DFT results

crystal, symmetry, system, method, remark, result
SrTiO3, Pm-3m, on the lattice of SrZrO3, GGA-PBE, doubtful, hole effective mass (harmonic mean over directions) 1.335 m_0
InGaAl2P4, "P-42m, #111", -2.4% uniaxial strain along [001], GGA-PBE, -, unit-cell edge length a 5.666 Å; unit-cell parameter c 5.466 Å; crystallographic density Dx 3.429 g/cm³; mean nearest-neighbour (NN) spacing 2.408 Å; shortest bond length from In to its first coordination sphere 2.532 Å; first-shell In bond distance (max.) 2.532 Å
SnSi4C5, "P3m1, #156", -, GGA-PBEsol, -, calculated min. direct gap 2.123 eV
CoFe3B2, "Fmm2, #42", -, GGA-PBE, -, total magnetic moment per atom 1.1 μB/atom
cadmium diarsenide, "I4122, #98", -, PET-OMAD-S (machine-learned potential), -, mean atomic volume 25 Å^3/atom
Si7C3, "R3m, #160", +0.75% biaxial strain in the (0001) plane, BLYP, doubtful, strain energy Es 0.906 meV/atom
normal spinel manganese gallate, -, -3% uniaxial strain along [110], GGA-PBEsol, -, mean atomic volume 11 Å^3/atom
AgTl4, "Im-3m, #229", at 2 GPa, GGA-PBEsol, -, calculated band gap 0.0 eV